Simulation summary

compound	symmetry	system	functional	remark	result
S$_4$TaW	-	free-standing 2D crystal, +4.5% biaxial strain in its plane	PET-MAD-S 1.6 (machine-learned potential)	-	strain energy per atom 54.41 meV atom⁻¹; avg. in-plane σ$_{2D}$ (tension > 0) 5.805 N/m
Pd$_3$Rb$_2$Se$_4$	Fddd	+0.5% uniaxial strain along [010]	PBEsol	-	strain energy per atom 0.043 meV atom⁻¹; tension-positive uniaxial stress 0.149 GPa
K3TaO8	I-42m	+1.5% biaxial strain in the (001) plane	PBEsol	-	strain energy per atom 1.972 meV atom⁻¹; average in-plane stress (tensile positive) 1.335 GPa
Cu$_2$InO$_4$Sc	C2/m	+3% uniaxial strain along [001], other dimensions held	SevenNet-l3i5 (machine-learned potential)	-	strain energy per atom 5.665 meV atom⁻¹; tension-positive uniaxial stress 4.340 GPa
Co$_5$NiTi$_4$	P4/mmm	+0.5% biaxial strain in the (110) plane	PET-OMat-S (machine-learned potential)	-	strain energy per atom 0.576 meV atom⁻¹; average in-plane stress (tensile positive) 1.414 GPa
Bi$_2$Sb$_2$Se$_3$Te$_3$	Cm	-1.5% biaxial strain in the (001) plane	PET-MAD-S 1.6+D3(BJ) (machine-learned potential)	-	strain energy per atom 2.031 meV atom⁻¹; average in-plane stress (tensile positive) -0.722 GPa
ordered Sn$_{0.75}$Ge$_{0.25}$Te	R3m	-1.2% uniaxial strain along [11-20]	PBEsol	-	strain energy per atom 0.719 meV atom⁻¹; tension-positive uniaxial stress -0.612 GPa
ordered AlP$_{0.5}$As$_{0.5}$	R3m	-1.2% biaxial strain in the (0001) plane	PBEsol	-	strain energy per atom 3.500 meV atom⁻¹; average in-plane stress (tensile positive) -2.140 GPa
cubic diamond (C)	-	-1% uniaxial strain along [110]	r2SCAN	-	strain energy per atom 2.138 meV atom⁻¹; tension-positive uniaxial stress -12.28 GPa
ilmenite-type MnSnO3	R-3	+0.75% shear strain between [11-20] and [0001]	SevenNet-l3i5 (machine-learned potential)	not the ground state	strain energy per atom 0.078 meV atom⁻¹; shear component of the stress tensor 0.267 GPa
NbRu$_2$Ti	Pmma	+1% biaxial strain in the (001) plane	PET-OMAD-S (machine-learned potential)	-	strain energy per atom 2.570 meV atom⁻¹; average in-plane stress (tensile positive) 2.757 GPa
Cl$_3$CsMn	R$\bar{3}$m	-3% uniaxial strain along [1-100]	PET-OMat-S (machine-learned potential)	not the ground state	strain energy per atom 2.263 meV atom⁻¹; tension-positive uniaxial stress -0.812 GPa
CdIn$_4$O$_8$Zn	F$\bar{4}$3m	-0.75% uniaxial strain along [001]	MACE-MPA-0 (machine-learned potential)	-	strain energy per atom 0.234 meV atom⁻¹; tension-positive uniaxial stress -0.718 GPa
C$_5$Ta$_2$Ti$_2$V	R$\bar{3}$m	-1.5% biaxial strain in the (0001) plane	PBEsol	-	strain energy per atom 9.142 meV atom⁻¹; average in-plane stress (tensile positive) -9.876 GPa
ReO3-type O$_3$W	-	+1.5% biaxial strain in the (110) plane, other dimensions held	PBEsol	-	strain energy per atom 10.31 meV atom⁻¹; average in-plane stress (tensile positive) 8.011 GPa
Ag$_2$NiSn	F$\bar{4}$3m	-0.5% uniaxial strain along [001]	PET-MAD-S 1.6 (machine-learned potential)	-	strain energy per atom 0.004 meV atom⁻¹; tension-positive uniaxial stress -0.010 GPa
N$_6$Sc$_5$Y	Pmmm	-1% biaxial strain in the (001) plane	PBEsol	-	strain energy per atom 3.645 meV atom⁻¹; average in-plane stress (tensile positive) -4.767 GPa
C$_2$N$_2$Ti$_3$V	R3m	-4.5% biaxial strain in the (0001) plane	GFN1-xTB (tight binding)	-	strain energy per atom 59.57 meV atom⁻¹; average in-plane stress (tensile positive) -24.86 GPa
O$_8$Si$_3$W	C2	+2% uniaxial strain along [001], other dimensions held	PBEsol	-	strain energy per atom 1.369 meV atom⁻¹; tension-positive uniaxial stress 1.760 GPa
MgGeN2	R3m	+1.5% biaxial strain in the (0001) plane	PBE	-	strain energy per atom 4.930 meV atom⁻¹; average in-plane stress (tensile positive) 3.979 GPa
MnCoB2	Pmn21	+1.6% uniaxial strain along [100], other dimensions held	MACE-MPA-0 (machine-learned potential)	-	strain energy per atom 2.098 meV atom⁻¹; tension-positive uniaxial stress 5.409 GPa
4H-CSi	P6$_3$mc	+2.4% shear strain between [11-20] and [1-100]	LDA	-	strain energy per atom 3.606 meV atom⁻¹; shear component of the stress tensor 4.725 GPa
Al$_3$RhRu$_4$Ti$_2$	P4mm	-2.25% biaxial strain in the (110) plane, other dimensions held	PET-OMAD-S (machine-learned potential)	-	strain energy per atom 21.81 meV atom⁻¹; average in-plane stress (tensile positive) -12.22 GPa
BN	Fmm2	+1.2% uniaxial strain along [100]	GFN1-xTB (tight binding)	-	strain energy per atom 3.134 meV atom⁻¹; tension-positive uniaxial stress 8.962 GPa